| crystal | space group | functional | heat of formation [eV/atom] | measured |
|---|---|---|---|---|
| VCr4Ga2Ge2C3 | R3m | DFT-LDA | -0.2 | - |
| PdIn7V7O28(SO4) | P1 | GGA-PBEsol | -2.0 | - |
| intermetallic CuHg3 | #193 | r2SCAN+D3 | 0.1 | - |
| aluminum antimonide (AlSb) | #186 | r2SCAN meta-GGA | -0.3 | AlSb (F-43m): formation enthalpy -12.034 kcal/mol (298 K) |
| Lu3ScO6 (lutetium scandium oxide) | #148 | HSE06 hybrid DFT | -3.7 | - |
| CaCdSe2 (calcium cadmium selenide) | #156 | r2SCAN+rVV10 | -1.4 | - |
| LuCo2P2 | I4/mmm | r2SCAN meta-GGA | -1.0 | - |
| MgBe2F6 (magnesium beryllium fluoride) | #5 | HSEsol | -3.5 | - |